Computed values

Crystal	Theory	Remark	Result
amorphous Ge₂₂As₉Se₆₂S₇	r²SCAN+rVV10	a learned potential made the glass	mass density ρm 4.035 g/cm3; Young's modulus (Y) 13.1 GPa; mean coordination number ⟨r⟩ 2.53; mean bond distance 2.371 Å; ΔEf -0.151 eV/atom
amorphous Hf54Si35La11 oxide	r²SCAN with HSE06's shift	a learned potential made the glass	calculated Tauc bandgap Eg 5.82 eV; n(633 nm) 1.881
amorphous Si₃₇C₆₃ (at.%, density 2.225 g/cm³)	r²SCAN+rVV10	a learned potential made the glass	Young's modulus (Y) 176 GPa; mean bond distance 1.816 Å; ΔEf 0.499 eV/atom; hydrostatic pressure -4.6 GPa
amorphous (SnO₂)₀.₆₈₆(Ga₂O₃)₀.₁₄₃(ZnO)₀.₁₇₁	r²SCAN with HSE06's shift	a learned potential made the glass	n(633 nm) 2.049
amorphous (SnO₂)₀.₆₉₁(GeO₂)₀.₁₈₆(ZnO)₀.₀₉₃(Al₂O₃)₀.₀₃₁	r²SCAN with HSE06's shift	a learned potential made the glass	calculated Tauc bandgap Eg 2.39 eV; n(633 nm) 2.029
amorphous Si₃₇Te₆₃	r²SCAN with HSE06's shift	a learned potential made the glass; this method failed a lab check: Tauc gap, between like materials	calculated Tauc bandgap Eg 1.14 eV
amorphous (Al₂O₃)₀.₆₈₂(Nb₂O₅)₀.₁₃₆(HfO₂)₀.₁₈₂	r2SCAN	a learned potential made the glass	low-frequency dielectric constant 11.5
amorphous (SnO₂)₀.₆₂₁(In₂O₃)₀.₁₃(ZnO)₀.₁₄₇(HfO₂)₀.₁₀₂	r²SCAN+rVV10	a learned potential made the glass	mass density ρm 6.736 g/cm3; Young's modulus (Y) 114 GPa; mean cation coordination number 5.66; mean bond distance 2.085 Å; ΔEf -1.92 eV/atom
amorphous (Al₂O₃)₀.₇₇(TiO₂)₀.₂₃	r²SCAN with HSE06's shift	a learned potential made the glass	calculated Tauc bandgap Eg 4.12 eV; n(633 nm) 1.779
amorphous (ZrO₂)₀.₈₈₉(Al₂O₃)₀.₁₁₁	r2SCAN	a learned potential made the glass	low-frequency dielectric constant 21.2
amorphous (ZrO₂)₀.₄₇(GeO₂)₀.₃(BaO)₀.₂₃	r²SCAN with HSE06's shift	a learned potential made the glass	calculated Tauc bandgap Eg 5.18 eV; n(633 nm) 1.946
amorphous (SiO₂)₀.₄(ZrO₂)₀.₃₁(Al₂O₃)₀.₁₄₈(B₂O₃)₀.₁₄₂	r2SCAN	a learned potential made the glass	low-frequency dielectric constant 8.00
amorphous (In₂O₃)₀.₃₇(SnO₂)₀.₃₄₂(ZnO)₀.₂₈₈	r2SCAN	a learned potential made the glass	low-frequency dielectric constant 14.8
amorphous (GeO₂)₀.₃₉(BaO)₀.₃₇(SiO₂)₀.₂₄	r2SCAN	a learned potential made the glass	low-frequency dielectric constant 9.63
amorphous As₂₇Se₆₅S₈	r2SCAN	a learned potential made the glass	low-frequency dielectric constant 9.88
amorphous Fe₆₆Hf₁₆B₁₈	r2SCAN	a learned potential made the glass	mass density ρm 9.209 g/cm3; mean coordination number ⟨r⟩ 12.0; mean bond distance 2.580 Å; ΔEf -0.0266 eV/atom
amorphous Mg₀.₅₂Si₀.₃₈Ta₀.₁O₀.₇₆₅N₀.₅₁	r2SCAN	a learned potential made the glass	formation energy E_f -2.13 eV/atom
amorphous (SiO₂)₀.₆₅(Na₂O)₀.₁₅₃(La₂O₃)₀.₀₇₄(CaO)₀.₁₂₃	r²SCAN with HSE06's shift	a learned potential made the glass	n(633 nm) 1.615
amorphous (SiO₂)₀.₄(HfO₂)₀.₃₅(ZrO₂)₀.₂₅	r²SCAN+rVV10	a learned potential made the glass	mass density ρm 5.412 g/cm3; Young's modulus (Y) 92.6 GPa; mean cation coordination number 5.23; mean bond distance 1.961 Å; ΔEf -3.35 eV/atom
amorphous Co67Ta19B14	r2SCAN	a learned potential made the glass	mass density ρm 11.05 g/cm3; mean coordination number ⟨r⟩ 12.2; mean bond distance 2.522 Å; ΔEf -0.0119 eV/atom
amorphous Si58Al15B14Sr13 oxynitride with 36% N	r²SCAN+rVV10	a learned potential made the glass	mass density ρm 2.917 g/cm3; Young's modulus (Y) 115 GPa; mean cation coordination number 4.26; mean bond distance 1.875 Å; ΔEf -2.29 eV/atom
amorphous Si₀.₅₈Sr₀.₂₈Y₀.₁₄O₀.₈₉₅N₀.₅₀₃	a learned potential	-	ρ_mass 3.672 g/cm3; atomic density 71.05 atoms/nm³; mean cation coordination number 5.178
amorphous Ge₂₂As₂₃Te₄₂Se₁₃	r²SCAN with HSE06's shift	a learned potential made the glass; this method failed a lab check: Tauc gap, between like materials	calculated Tauc bandgap Eg 0.761 eV
amorphous Si65N25H10 at 2.596 g/cm³	r²SCAN+rVV10	a learned potential made the glass	Young's modulus (Y) 147 GPa; mean coordination number ⟨r⟩ 3.74; mean bond distance 2.065 Å; ΔEf -0.285 eV/atom; hydrostatic pressure 2.8 GPa
a-Sn15Zn12.2In7.7Mg5.7O59.4	r2SCAN	a learned potential made the glass	low-frequency dielectric constant 15.2
amorphous Co65B24Nb6Fe5	r2SCAN	a learned potential made the glass	mass density ρm 8.210 g/cm3; mean coordination number ⟨r⟩ 12.1; mean bond distance 2.415 Å; ΔEf -0.0185 eV/atom
amorphous Si₀.₃₁Al₀.₂₃Sr₀.₂₃Zr₀.₂₃O₀.₇₆N₀.₅₉₇	r²SCAN+rVV10	a learned potential made the glass	mass density ρm 3.971 g/cm3; Young's modulus (Y) 111 GPa; mean cation coordination number 5.05; mean bond distance 2.141 Å; ΔEf -2.40 eV/atom
amorphous In57Sn26W17 oxide	r2SCAN	a learned potential made the glass	low-frequency dielectric constant 16.0
amorphous In56Sn38Ge6 oxide	r²SCAN+rVV10	a learned potential made the glass	mass density ρm 6.631 g/cm3; Young's modulus (Y) 115 GPa; mean cation coordination number 5.74; mean bond distance 2.109 Å; ΔEf -1.77 eV/atom
amorphous (Al₂O₃)₀.₃₃₃(TeO₂)₀.₆₆₇	r2SCAN	a learned potential made the glass	low-frequency dielectric constant 13.2
amorphous Sn54In27Si19 oxide	r2SCAN	a learned potential made the glass	low-frequency dielectric constant 13.2
amorphous Ag₁₉Se₈₁	r²SCAN with HSE06's shift	a learned potential made the glass	n(1550 nm) 3.502